Calculated properties

The B-S pair (B_{Ge}–S_{Ge}) in Ge (at the measured lattice, charge 0, spin 1/2, about Cs symmetry, nucleus: Ge with 4 Ge at 2.45 Å, 6.12 Å from the atom with the most spin, mean of 2 alike) was studied in HSE (remark: the isotropic part lacks core polarization), where its principal ⁷³Ge hyperfine value (smallest in size) equals -10.4 MHz, its principal ⁷³Ge hyperfine value (middle in size) equals -10.6 MHz and its principal ⁷³Ge hyperfine value (largest in size) equals -13.7 MHz.

A Cr interstitial in zinc-blende SiGe (an ordered alloy, charge +1, spin 5/2, about Td symmetry, nucleus: Ge with 4 Si at 2.39 to 2.40 Å, 4.9 Å from the atom with the most spin, mean of 4 alike) was studied in HSE (remark: the isotropic part lacks core polarization), where its principal ⁷³Ge hyperfine value (smallest in size) equals -1.91 MHz, its principal ⁷³Ge hyperfine value (middle in size) equals -1.91 MHz and its principal ⁷³Ge hyperfine value (largest in size) equals -2.13 MHz.

The P-Y pair (P_{Ge}–Y_{Ge}) in alpha-quartz GeO2 (charge +1, spin 1/2, about C1 symmetry, nucleus: Ge with 4 O at 1.74 Å, 4.42 Å from the atom with the most spin) was studied in HSE (remark: a lower, rearranged state exists; the isotropic part lacks core polarization), where its principal ⁷³Ge hyperfine value (smallest in size) equals 0.75 MHz, its principal ⁷³Ge hyperfine value (middle in size) equals 0.79 MHz and its principal ⁷³Ge hyperfine value (largest in size) equals 0.81 MHz.